Pb₅Se₂Te₃ [C2/m], +0.5% biaxial strain in the (001) plane
functional: LDA
strain energy per atom: 0.515 meV atom⁻¹
mean in-plane normal stress in the tension-positive convention: 0.543 GPa

MgCd₃Zn₂Te₆ [P3m1]
functional: PBE0@PBE
computed VBM–CBM gap: 2.44 eV

Ba₂BiTaO₆ [Pmm2]
functional: revPBE
remark: without LO-TO splitting
highest optical phonon frequency at Γ: 745 cm-1

GeZrO₃ [Amm2]
functional: PET-OMat-S (machine-learned potential)
lowest q = 0 optical phonon frequency ν_opt (minus sign if imaginary): -224.5 cm-1